{"compound": "Ba2Zn", "space_group": "I4/mcm, tetragonal", "system": "(101)-oriented surface, 8.2 Å thin film", "method": "LDA", "E_surf [J m⁻²]": 0.80}
{"compound": "Y3Rh2Au3", "system": "(10-10) film, about 12 Å thick (on the ordered crystal's own axes), with Ru for the outermost Rh", "method": "GGA-PBEsol", "average nearest-neighbour interatomic distance [Å]": 2.753, "height difference Δz between the highest and lowest atoms [Å]": 10.81, "substituent–host nearest-neighbor distance in the film [Å]": 2.694}
{"compound": "TaRu3", "system": "(0001) film, thickness ~9 Å, Al replacing the outermost Ru atoms", "method": "GGA-PBEsol", "average nearest-neighbour interatomic distance [Å]": 2.615, "height difference Δz between the highest and lowest atoms [Å]": 6.861, "substituent–host nearest-neighbor distance in the film [Å]": 2.755}
{"compound": "Ag2CO3", "space_group": "P21/m", "system": "Te substituting for Ag, 1 in 12", "method": "GGA-PBEsol", "b [Å]": 9.721, "c [Å]": 5.167}
{"compound": "MgPd6Ga8", "space_group": "R-3, rhombohedral", "system": "(10-11)-oriented surface, 11.8 Å thin film", "method": "SevenNet-l3i5 (machine-learned potential)", "E_surf [J m⁻²]": 0.84}
{"compound": "SrLa4Ag5", "space_group": "P4/mmm", "system": "(110) surface, 5.3 Å film", "method": "HSE", "remark": "doubtful: the cells may differ in a second way, such as a distortion that only some of them made, so their differences needn't come from the stated change", "electron work function [eV]": 2.72}
{"compound": "ordered Zr0.75Ti0.25Te2", "space_group": "C2/m, monoclinic", "system": "neutral interstitial F, 24-atom supercell", "method": "optB88-vdW", "mean density of states in a window of roughly ±0.4 eV centred on E_F [states/eV per atom]": 0.337}
{"compound": "Y3Si2", "space_group": "P4/mbm", "system": "Al substituting for Si, 25% Al", "method": "SCAN", "mean density of states in a window of roughly ±0.4 eV centred on E_F [states/eV per atom]": 0.778}
{"compound": "Mo2W3Al", "space_group": "Cm, monoclinic", "method": "HSE", "transverse sound velocity v_t of the polycrystalline aggregate [km/s]": 3.138, "θ_D from the mean sound velocity [K]": 417.8}
{"compound": "In6ReO12", "space_group": "R-3, rhombohedral", "method": "r²SCAN+rVV10", "largest single-site spin moment (m_max) [μ_B]": 0.523}
{"compound": "La4Al3GaO12", "space_group": "P-1, triclinic", "method": "HSE", "remark": "doubtful: the cell and its end members may not have kept one structure", "energy of mixing ΔE_mix (reference states: LaGaO3 and LaAlO3, both in space group Pnma) [meV per atom]": 4.705}
{"compound": "Sc2GeS", "space_group": "R-3m, rhombohedral", "system": "substitutional N impurity at the S site, site fraction 1/7", "method": "HSE", "mean density of states in a window of roughly ±0.4 eV centred on E_F [states/eV per atom]": 0.283}
{"compound": "Fe3Ge", "space_group": "Fm-3m, cubic", "system": "substitutional Ag impurity at the Fe site (next to 4 Fe and 4 Ge), dopant: Ag, 16.7%", "method": "HSE", "mean density of states in a window of roughly ±0.4 eV centred on E_F [states/eV per atom]": 0.254, "spin polarization near the Fermi level [%]": -16.75, "total magnetization of the cell [μ_B]": 13.79, "largest single-site spin moment (m_max) [μ_B]": 2.991}
{"compound": "Hf3ZrNi4Ga2Bi2", "space_group": "C2, monoclinic", "method": "PET-OMat-S (machine-learned potential)", "Voigt–Reuss–Hill shear modulus [GPa]": 70.08, "Young's modulus (Voigt–Reuss–Hill average) [GPa]": 176.5, "highest Γ-point phonon frequency of the simulation cell [cm⁻¹]": 243.7, "ν (Hill average)": 0.259, "longitudinal wave velocity of the polycrystalline aggregate [km/s]": 4.529, "transverse sound velocity v_t of the polycrystalline aggregate [km/s]": 2.582}
{"compound": "Ni5PdFe2", "space_group": "I4/mmm, tetragonal", "method": "PET-OMat-S (machine-learned potential)", "average volume per atom [Å3/atom]": 11.7}
{"compound": "RhBi4", "space_group": "P4/nbm, tetragonal", "method": "MACE-MPA-0 (machine-learned potential)", "heat of formation [eV atom⁻¹]": -0.14}
{"compound": "Ca3Pd2In3Ge", "space_group": "P31m, trigonal", "system": "neutral Ca interstitial, 27-atom supercell, referenced to the pure elements", "method": "r²SCAN+rVV10", "remark": "doubtful: it includes the strain energy of another functional's geometry", "defect formation enthalpy ΔH_f [eV]": 2.73}
{"compound": "Ca2Pd4InSb3", "space_group": "P-4m2, tetragonal", "system": "neutral antisite Pd on the Ca sublattice, 30-atom supercell", "method": "r²SCAN", "average outward breathing displacement of the defect's nearest neighbours [Å]": 0.011, "maximum atomic displacement in the host lattice [Å]": 0.115}
{"compound": "Ca3Zn4", "space_group": "Immm", "method": "optB88-vdW", "mean density of states in a window of roughly ±0.4 eV centred on E_F [states/eV per atom]": 0.683}
{"compound": "Na3GaI4", "space_group": "I4/mmm, tetragonal", "system": "neutral Na vacancy (site 1 of 2), 32-atom supercell", "method": "vdW-DF-C09", "remark": "doubtful: the moment doesn't fit the electron count, so bands are partly filled on this k-mesh", "total magnetization of the cell [μ_B]": 0.535, "largest single-site spin moment (m_max) [μ_B]": 0.049}
{"compound": "cubic CdO2", "method": "WC", "longitudinal wave velocity of the polycrystalline aggregate [km/s]": 5.241, "transverse sound velocity v_t of the polycrystalline aggregate [km/s]": 2.409, "θ_D from the mean sound velocity [K]": 348.2}
{"compound": "orthorhombic CaGe2O5", "system": "substitutional P impurity at the O site (site 4 of 4), site fraction 1/20", "method": "BEEF-vdW", "total magnetization of the cell [μ_B]": 1, "largest single-site spin moment (m_max) [μ_B]": 0.364}
{"compound": "Rb2KNaCu2As2", "space_group": "Pm, monoclinic", "method": "GGA-PBEsol", "hole conductivity effective mass (directional harmonic mean) [m_e]": 1.587, "Voigt–Reuss–Hill shear modulus [GPa]": 8.51, "Young's modulus (Voigt–Reuss–Hill average) [GPa]": 22.43, "highest Γ-point phonon frequency of the simulation cell [cm⁻¹]": 284.7, "energy of mixing ΔE_mix (reference states: RbKCuAs and RbNaCuAs, both in space group Ama2) [meV per atom]": -3.551, "ν (Hill average)": 0.318}
{"compound": "ZrP", "space_group": "R3m", "system": "neutral Zr interstitial, 28-atom cell", "method": "r²SCAN", "mean density of states in a window of roughly ±0.4 eV centred on E_F [states/eV per atom]": 0.341}
{"compound": "Ti3Cu2AgAl9", "space_group": "R3, rhombohedral", "method": "GGA-PBEsol", "mean density of states in a window of roughly ±0.4 eV centred on E_F [states/eV per atom]": 0.594, "energy of mixing ΔE_mix (reference states: TiCuAl3 and TiAgAl3, both in space group P3m1) [meV per atom]": 3.960}
{"compound": "Bi4Si3O12", "space_group": "I-43d", "system": "V substituting for Si, 1 in 6", "method": "r²SCAN+D3(BJ)-ATM", "total magnetization of the cell [μ_B]": 1, "largest single-site spin moment (m_max) [μ_B]": 0.751}
{"compound": "AuGa2Se4", "space_group": "P-42m, tetragonal", "system": "substitutional Ge impurity at the Ga site, site fraction 1/8", "method": "r²SCAN+rVV10", "mean density of states in a window of roughly ±0.4 eV centred on E_F [states/eV per atom]": 0.411}
{"compound": "MoCr", "space_group": "Fd-3m, cubic", "method": "WC", "remark": "doubtful: it includes the strain energy of another functional's geometry", "heat of formation [eV atom⁻¹]": 0.11}
{"compound": "LaAg6Al6", "space_group": "C2/m, monoclinic", "system": "neutral interstitial B, 26-atom supercell, referenced to the pure elements", "method": "rev-vdW-DF2", "remark": "doubtful: it includes the strain energy of another functional's geometry", "defect formation enthalpy ΔH_f [eV]": 1.66}
{"compound": "Hf4ZrC2N3", "space_group": "C2/m, monoclinic", "system": "(110)-oriented surface, 9.1 Å thin film", "method": "optB88-vdW", "mean density of states in a window of roughly ±0.2 eV centred on E_F [states/eV per atom]": 0.363}
{"compound": "Ti3In2", "system": "(10-11) film, about 8 Å thick ({411} on the underlying cubic axes)", "method": "optB86b-vdW", "mean density of states in a window of roughly ±0.2 eV centred on E_F [states/eV per atom]": 1.314, "spin polarization near the Fermi level [%]": -13.59, "largest single-site spin moment (m_max) [μ_B]": 0.764}
{"compound": "Sr2Cu3O5", "space_group": "Cmmm", "system": "Ag substituting for Cu (site 1 of 2), 1 in 12", "method": "HSE", "energy of substitution [eV]": 0.95}